Simulation summary

Calculations on the reaction CH4* → CH3* + H* on Al-terminated RuAl(100) precovered with 7.4 CH3 per nm² (surface cell area 1.07 nm²) with harmonic transition-state theory on r2SCAN+rVV10//rev-vdW-DF2 (remark: the same calculation in rev-vdW-DF2 missed its lab check on clean surfaces' barriers; the layer rearranges into a higher form than its reference, and a lower one may exist) yield a log10 of the forward rate constant in s⁻¹ (200 °C) of -7.3, a log10 of the forward rate constant in s⁻¹ (300 °C) of -4.4, a log10 of the forward rate constant in s⁻¹ (400 °C) of -2.3, a log10 of the backward rate constant in s⁻¹ (300 °C, per site at unit coverages) of 3.5 and a log10 of the reaction probability per collision from the gas (300 °C, if the layer doesn't block it) of -15.9.
Calculations on Er-substituted wurtzite GaN (8.33% cation-site substitution) (unstressed single-domain crystal, disorder represented by a single Ga₄₄Er₄N₄₈ quasirandom cell) with GGA-PBEsol (remark: not checked against measurements) yield a piezoelectric constant e33 of 1.04 C/m², a piezoelectric constant e31 of -0.48 C/m², a piezoelectric constant e15 of -0.29 C/m² and a piezoelectric constant e31,f of a clamped film of -0.82 C/m².
With RPBE//r2SCAN+rVV10, we obtain for the reaction SiH4(g) → SiH3* + H* (dissociative adsorption) at the two atoms of one dimer (bare Si and bare Si) on clean strained-Si (001) surface (2×1, +3.0% in-plane strain) (2.51 nm² surface cell) (remark: not checked against measurements) an adsorption energy before reaction (negative if bound) of -0.01 eV and a reaction energy (from the separated reactants to the product) of -1.77 eV.
Calculations on perovskite (CaTiO₃)_8 containing 4 substitutional Zr at Ti positions (single stress-free SQS cell, P1, axes a_pc ≤ b_pc ≤ c_pc) with r2SCAN+rVV10 (remark: not checked against measurements) yield a lattice constant a of 3.909 Å, a lattice constant b of 3.910 Å, a lattice constant c of 3.924 Å, a volume per formula unit of 59.96 Å³, a mean bond angle at the anions that join octahedra of 148.7 degrees and a largest deviation of a cell angle from 90° of 1.6 degrees.
Calculations on the etch step NF3(g) → F (on 1 Ti) + NF2 (on 1 Ti), where the NF2 is held only through its F, with no bond from its N to the surface (NF3 breaking its N-F bond) on bare tetragonal SrTiO3(001), TiO2-ended (1.21 nm² cell) with HSE06-D3(BJ)//r2SCAN+rVV10 (remark: not checked against measurements) yield an adsorption energy before reaction (negative if bound) of -0.41 eV.
Calculations on ZnO (P63mc) with S on 2.78% of the O sites (1.2×10²¹ cm⁻³) (periodic array of neutral dopants, at the undoped r2SCAN lattice, no spin-orbit coupling) with LAK on r2SCAN geometries (remark: not checked against measurements) yield a dopant scattering potential for electrons (rms matrix element times cell volume, between states 0.60 Å⁻¹ apart and 1.05 eV from the band edge) of 40 eV Å³.
Calculations on a Fe interstitial defect (Feᵢ) in cubic diamond (C) ([defect] = 1×10²⁰ cm⁻³, q = -2, ignoring scattering from mobile carriers) with r2SCAN + T-matrix and Boltzmann transport (remark: this method missed its lab check on dopants that give free carriers) yield a mean phonon-defect scattering rate from the force-constant change alone (4 THz) of 0.89 ns⁻¹, a mean phonon-defect scattering rate from the force-constant change alone (6 THz) of 5.2 ns⁻¹, a mean phonon-defect scattering rate from the force-constant change alone (8 THz) of 20 ns⁻¹, a mean phonon-defect scattering rate from the force-constant change alone (12 THz) of 130 ns⁻¹, a mean phonon-defect scattering rate from the force-constant change alone (16 THz) of 260 ns⁻¹ and a mean phonon-defect scattering rate from the force-constant change alone (24 THz) of 210 ns⁻¹.
With PBE0-D3(BJ), we obtain for the gas-phase reaction GaMe2Ph → GaMe2 + Ph (remark: not checked against measurements) a bond dissociation enthalpy at 298 K of 352.0 kJ/mol and a reaction entropy at 298 K and 1 bar of 177 J/(mol K).